DFT results

## gaseous Si(iBu)Cl2, name: dichloro(isobutyl)silicon
binary-encounter-Bethe (BEB) theory on Hartree-Fock orbitals with an ωB97M-V threshold results
remark: not checked against measurements
total EI cross section (70 eV): 19.3 Å²
total EI cross section (100 eV): 18.6 Å²
total EI cross section (200 eV): 14.5 Å²
total EI cross section (500 eV): 8.38 Å²
total EI cross section (1000 eV): 5.04 Å²

## gaseous SeCl3, name: selenium trichloride
binary-encounter-Bethe (BEB) theory on Hartree-Fock orbitals with an ωB97M-V threshold results
remark: not checked against measurements
total EI cross section (70 eV): 12.8 Å²
total EI cross section (100 eV): 12.2 Å²
total EI cross section (200 eV): 9.40 Å²
total EI cross section (500 eV): 5.36 Å²
total EI cross section (1000 eV): 3.20 Å²

## gaseous ZnCl(OPh), name: chloro(phenoxo)zinc
binary-encounter-Bethe (BEB) theory on Hartree-Fock orbitals with an ωB97M-V threshold results
remark: not checked against measurements
total EI cross section (70 eV): 18.7 Å²
total EI cross section (100 eV): 18.5 Å²
total EI cross section (200 eV): 15.2 Å²
total EI cross section (500 eV): 9.28 Å²
total EI cross section (1000 eV): 5.76 Å²

## gaseous IrI2, name: iridium diiodide
binary-encounter-Bethe (BEB) theory on Hartree-Fock orbitals with an ωB97M-V threshold results
remark: not checked against measurements; Hartree-Fock's electronic state may differ from DFT's
total EI cross section (70 eV): 14.8 Å²
total EI cross section (100 eV): 13.8 Å²
total EI cross section (200 eV): 10.4 Å²
total EI cross section (500 eV): 5.89 Å²
total EI cross section (1000 eV): 3.52 Å²

## gaseous CuCl(NH2), name: amidochlorocopper
binary-encounter-Bethe (BEB) theory on Hartree-Fock orbitals with an ωB97M-V threshold results
remark: not checked against measurements; its ionization threshold is unsure; Hartree-Fock's electronic state may differ from DFT's
total EI cross section (70 eV): 8.45 Å²
total EI cross section (100 eV): 8.56 Å²
total EI cross section (200 eV): 7.44 Å²
total EI cross section (500 eV): 4.86 Å²
total EI cross section (1000 eV): 3.11 Å²

## gaseous TaOCl, name: chlorooxotantalum
binary-encounter-Bethe (BEB) theory on Hartree-Fock orbitals with an ωB97M-V threshold results
remark: not checked against measurements; Hartree-Fock's electronic state may differ from DFT's; a ground state's spin is unsure; spin-contaminated; lacks the spin-orbit correction
total EI cross section (70 eV): 9.13 Å²
total EI cross section (100 eV): 8.87 Å²
total EI cross section (200 eV): 7.07 Å²
total EI cross section (500 eV): 4.18 Å²
total EI cross section (1000 eV): 2.55 Å²

## gaseous SeH, name: selenium monohydride
binary-encounter-Bethe (BEB) theory on Hartree-Fock orbitals with an ωB97M-V threshold results
remark: not checked against measurements
total EI cross section (70 eV): 4.64 Å²
total EI cross section (100 eV): 4.26 Å²
total EI cross section (200 eV): 3.11 Å²
total EI cross section (500 eV): 1.70 Å²
total EI cross section (1000 eV): 1.00 Å²

## gaseous Me2SO, name: dimethyl sulfoxide
binary-encounter-Bethe (BEB) theory on Hartree-Fock orbitals with an ωB97M-V threshold results
remark: not checked against measurements
total EI cross section (70 eV): 10.1 Å²
total EI cross section (100 eV): 9.97 Å²
total EI cross section (200 eV): 8.06 Å²
total EI cross section (500 eV): 4.79 Å²
total EI cross section (1000 eV): 2.91 Å²

## gaseous RhH(PF3)3, name: hydridotris(trifluorophosphine)rhodium
binary-encounter-Bethe (BEB) theory on Hartree-Fock orbitals with an ωB97M-V threshold results
remark: not checked against measurements; Hartree-Fock's electronic state may differ from DFT's
total EI cross section (70 eV): 18.5 Å²
total EI cross section (100 eV): 19.7 Å²
total EI cross section (200 eV): 17.9 Å²
total EI cross section (500 eV): 11.8 Å²
total EI cross section (1000 eV): 7.46 Å²

## gaseous Pt(OAc), name: (acetato)platinum
binary-encounter-Bethe (BEB) theory on Hartree-Fock orbitals with an ωB97M-V threshold results
remark: not checked against measurements; its ionization threshold is unsure; Hartree-Fock's electronic state may differ from DFT's
total EI cross section (70 eV): 13.3 Å²
total EI cross section (100 eV): 13.3 Å²
total EI cross section (200 eV): 11.1 Å²
total EI cross section (500 eV): 6.82 Å²
total EI cross section (1000 eV): 4.21 Å²

## gaseous Se(tBu)Cl, name: (tert-butyl)chloroselenium
binary-encounter-Bethe (BEB) theory on Hartree-Fock orbitals with an ωB97M-V threshold results
remark: not checked against measurements
total EI cross section (70 eV): 17.6 Å²
total EI cross section (100 eV): 16.9 Å²
total EI cross section (200 eV): 13.1 Å²
total EI cross section (500 eV): 7.54 Å²
total EI cross section (1000 eV): 4.53 Å²

## gaseous AlCl2(NHtBu), name: (tert-butylamido)dichloroaluminium
binary-encounter-Bethe (BEB) theory on Hartree-Fock orbitals with an ωB97M-V threshold results
remark: not checked against measurements
total EI cross section (70 eV): 20.9 Å²
total EI cross section (100 eV): 20.3 Å²
total EI cross section (200 eV): 16.0 Å²
total EI cross section (500 eV): 9.27 Å²
total EI cross section (1000 eV): 5.59 Å²

## gaseous SeO(OH), name: hydroxooxoselenium
binary-encounter-Bethe (BEB) theory on Hartree-Fock orbitals with an ωB97M-V threshold results
remark: not checked against measurements
total EI cross section (70 eV): 6.22 Å²
total EI cross section (100 eV): 6.27 Å²
total EI cross section (200 eV): 5.23 Å²
total EI cross section (500 eV): 3.20 Å²
total EI cross section (1000 eV): 1.97 Å²

## gaseous AlH2(hmds), name: (bis(trimethylsilyl)amido)dihydridoaluminium
binary-encounter-Bethe (BEB) theory on Hartree-Fock orbitals with an ωB97M-V threshold results
remark: not checked against measurements
total EI cross section (70 eV): 28.6 Å²
total EI cross section (100 eV): 27.5 Å²
total EI cross section (200 eV): 21.4 Å²
total EI cross section (500 eV): 12.3 Å²
total EI cross section (1000 eV): 7.38 Å²

## gaseous SiCl2I, name: dichloroiodosilyl radical
binary-encounter-Bethe (BEB) theory on Hartree-Fock orbitals with an ωB97M-V threshold results
remark: not checked against measurements
total EI cross section (70 eV): 13.8 Å²
total EI cross section (100 eV): 12.9 Å²
total EI cross section (200 eV): 9.67 Å²
total EI cross section (500 eV): 5.41 Å²
total EI cross section (1000 eV): 3.21 Å²

## gaseous Ru(allyl)I(CO), name: (allyl)(carbonyl)iodoruthenium
binary-encounter-Bethe (BEB) theory on Hartree-Fock orbitals with an ωB97M-V threshold results
remark: not checked against measurements; Hartree-Fock's electronic state may differ from DFT's
total EI cross section (70 eV): 19.5 Å²
total EI cross section (100 eV): 18.9 Å²
total EI cross section (200 eV): 15.0 Å²
total EI cross section (500 eV): 8.82 Å²
total EI cross section (1000 eV): 5.36 Å²